amorphous-phase InGaZnO$_4$, O atom (bonded to 3 In and 1 Zn; 3.43 Å from the defect) at an O vacancy holding two H (charge +2; as one H on metal and a hydroxyl; the missing O was bonded to 1 In and 2 Ga; nearest metals Ga at 1.9 Å, Ga at 2.1 Å, In at 2.3 Å, Zn at 2.9 Å and Zn at 3.1 Å)
functional: LAK on r²SCAN geometries
remark: such values missed their lab check; a learned potential made the glass; includes a lasting rearrangement of the glass
¹⁷O quadrupolar coupling constant C_Q: -2.62 MHz